DFT results

tantalum(V) nitride, (001) thin film, approximately 10 Å thick / r²SCAN / EA: 3.3 eV
Rb2HfF6 in P-3m1 / GGA-PBEsol (remark: doubtful: it includes the strain energy of another functional's geometry) / formation energy: -3.4 eV per atom
Zr8N8Cl6IBr, 2D sheet / GGA-PBE (remark: doubtful: it includes the strain energy of another functional's geometry) / mixing energy relative to isostructural Zr4N4Cl3Br and Zr4N4Cl3I sheets: 0.076 meV per atom
ordered PbSe0.5Te0.5 in C2/m, no. 12 / GGA-PBEsol / minimum nearest-neighbour distance: 3.071 angstrom
ditungsten boride in I4/mcm, no. 140, vanadium substituting for tungsten, 1 out of 16 / GGA-PBEsol / ΔE_sub: -0.7 eV
HfNbCN in R3m, no. 160 / PW91 / mean density of states in a window of roughly ±0.4 eV centred on E_F: 0.316 states/eV per atom
In2GaSe4, neutral indium-site vacancy (VIn) (4-fold site) in a sheet, relative to the pure elements, supercell of 28 atoms / MACE-MPA-0 (machine-learned potential) / defect formation energy: 0.5 eV
wurtzite zinc telluride (10-10), film thickness 11.3 Å / GGA-PBE / IP: 5.2 eV; vs experiment: ZnTe (cubic): ionisation energy 5.76 eV (298 K, photoelectric threshold)
Li2Sr2CTe (100) in Pmn2_1, no. 31, film thickness 8.2 Å / PET-OMat-S (machine-learned potential) / γ_surf: 0.3 J m-2
zabuyelite (lithium carbonate), (001) slab, film thickness 5.8 Å / GGA-PBE / IP: 6.0 eV
AlIn3Ga4As8 in R3m, no. 160 / GGA-PBEsol / crystallographic density D_x: 5.237 g/cc / nearest-neighbor distance averaged over all atoms: 2.485 angstrom / cell parameter a: 8.236 angstrom / lattice parameter c: 20.23 angstrom / mean nearest-neighbour (NN) distance of indium for a coordination number of 4: 2.594 angstrom / mean nearest-neighbour (NN) distance of aluminum for a coordination number of 4: 2.474 angstrom
LiLaIn6 in P4/mmm, no. 123, neutral indium-site vacancy (VIn) (next to 8 In and 4 La), relative to the pure elements, supercell of 32 atoms / r²SCAN / defect formation energy: 0.7 eV
orthorhombic silicon disulfide in Ibam, no. 72, phosphorus substituting for sulfur (PS), 1 out of 24 / MACE-MPA-0+D3(BJ) (machine-learned potential) / ΔE_sub: 1.8 eV
ferroelectric LiNbO3 in R3c, (11-20) surface, 5.2 Å film / GGA-PBE / γ_surf: 0.8 J m-2
NiPt7 in P4/mmm, no. 123, far configuration / r²SCAN (remark: doubtful) / defect pairing energy (negative when pairing is favourable): -0.503 eV
SrCa in P4/mmm / GGA-PBE / alloy formation energy referenced to the Fm-3m phases of calcium and strontium: 17.25 meV per atom
Li2GaAlO4 in C2221, Ti substituting for Al, 12.5% Ti / GGA-PBEsol (remark: doubtful) / total magnetization of the cell: 0.909 Bohr magnetons
GeSiCSn (11-20) in P3m1, no. 156, film thickness 5.6 Å / GGA-PBE / nearest-neighbor distance averaged over all atoms: 2.062 angstrom / film thickness t from the outermost nuclear positions: 4.721 angstrom / minimum nearest-neighbour distance: 1.776 angstrom
Ga2Al2SiO8 (001) in C2/m, no. 12, film thickness 15.0 Å / MACE-MPA-0+D3(BJ) (machine-learned potential) / γ_surf: 1.8 J m-2
Rb3BrI2 in P4/mmm, no. 123 / HSE06@PBE / calculated VBM–CBM gap: 4.4 eV
α-cristobalite SiO2 in P41212, neutral O vacancy, 24-atom cell / HSE06@PBE / calculated max. energy gap near E_F: 7.019 eV / calculated gap between the highest occupied and lowest unoccupied levels: 7.019 eV; vs experiment: undoped SiO2 (phase not stated): band gap 9.0 eV (indirect)
InGa3Te2Se2 in P3m1, no. 156, mercury substituting for gallium (HgGa) (next to 1 Ga and 3 Se), 1 out of 12 / PBE+D3(BJ) (remark: doubtful) / ΔE_sub: 0.9 eV
PtNi3Al4 in R3, no. 146, gallium substituting for aluminum (GaAl) (next to 6 Al, 6 Ni and 1 Pt), Ga doping level: 6.25% / GGA-PBEsol / cell parameter a: 6.580 angstrom / lattice parameter c: 8.115 angstrom / average nearest-neighbor distance at the 13-coordinate dopant site: 2.689 angstrom / relative variation of the volume per atom: 0.037 %
hafnium oxysulfide (001) in P2_13, no. 198, film thickness 8.4 Å / DFT-LDA / IP: 5.2 eV